First-principles data

When Ge substituting for Sn in PtNi5Sn2 (I4/mmm) (1 in 8) is calculated with DFT (PBEsol), the substitutional energy is -0.1 eV.